Crystal, System, Method, Remark, Result
bare Ru(0001) slab, "C atom (bonded to H, 2 C and Ru; one of 4 alike) of intact adsorbed tricarbonyl(1,3-cyclohexadiene)ruthenium, at a coverage of 0.99/nm²", r2SCAN+rVV10, "at best metastable, as a reacted form is lower", d(C–H) 1.09 Å; length of the shortest carbon–carbon bond 1.42 Å; largest bonded C–C distance 1.51 Å; d(C–Ru) 2.25 Å; height above the topmost non-hydrogen atom of the adsorbate-free surface 4.1 Å
α-cristobalite SiO2(101) surface with 4.9 single silanol groups per nm², "C atom (in C12H29HfO4; bonded to 3 H and C; one of 8 alike) of reacted Hf(OiPr)4 (turned into C12H29HfO4 (with H from the slab, on O)), at a coverage of 0.61/nm²", r2SCAN+rVV10, other products may be lower, d(C–H) 1.09 Å; internuclear distance of the carbon-carbon bond 1.52 Å; height above the topmost non-hydrogen atom of the adsorbate-free surface 3.4 Å
"p(2×2)-O/Ir(111) (0.25 ML, fcc hollow)", "C atom (in C3H5O; bonded to 3 H and C) of reacted EtCOOH (split into C3H5O (on Ir and O) and OH (on Ir)), at a coverage of 0.98/nm²", r2SCAN+rVV10, other products may be lower, d(C–H) 1.09 Å; internuclear distance of the carbon-carbon bond 1.52 Å; height above the topmost non-hydrogen atom of the adsorbate-free surface 3.5 Å
half-monolayer (2×1) phase of O in triply coordinated sites on Mo(110), "C atom (bonded to 3 H and C) of intact adsorbed EtI, at a coverage of 0.89/nm²", r2SCAN+rVV10, -, d(C–H) 1.09 Å; internuclear distance of the carbon-carbon bond 1.50 Å; height above the topmost non-hydrogen atom of the adsorbate-free surface 2.6 Å
bare W(110) slab, "C atom (in C2H6Si; bonded to 3 H and Si) of the adsorbed product of the step SiMe3* → SiMe2* + Me* (earlier: SiMe3(NMe2) dissociates at its bond to NMe2), at a coverage of 0.88/nm²", r2SCAN+rVV10, the product may have lower forms, d(C–H) 1.09 Å; d(C–Si) 1.89 Å; height above the topmost non-hydrogen atom of the adsorbate-free surface 3.6 Å
clean (0001)-oriented α-Al2O3 surface, "C atom (in C6H16NSi; bonded to 3 H and C; one of 4 alike) of reacted SiH3(NiPr2) (split into C6H16NSi (on Al and O) and H (on Al)), at a coverage of 0.73/nm²", r2SCAN+rVV10, other products may be lower, d(C–H) 1.09 Å; internuclear distance of the carbon-carbon bond 1.52 Å; height above the topmost non-hydrogen atom of the adsorbate-free surface 2.8 Å
bare Si(100) in the p(2×2) buckled-dimer reconstruction, "C atom (in C3H10NSi; bonded to 3 H and Si; one of 3 alike) of reacted SiMe3(NHSiMe3) (split into C3H9Si (on Si) and C3H10NSi (on Si)), at a coverage of 0.85/nm²", r2SCAN+rVV10, other products may be lower, d(C–H) 1.09 Å; d(C–Si) 1.87 Å; height above the topmost non-hydrogen atom of the adsorbate-free surface 3.4 Å
hydroxylated (-111) surface of monoclinic HfO2 with 2.3 terminal and 2.3 bridging OH groups per nm², "C atom (bonded to 3 H and C; one of 2 alike) of intact adsorbed acetone, at a coverage of 0.76/nm²", r2SCAN+rVV10, a bond of the surface opens, d(C–H) 1.09 Å; internuclear distance of the carbon-carbon bond 1.52 Å; height above the topmost non-hydrogen atom of the adsorbate-free surface 1.6 Å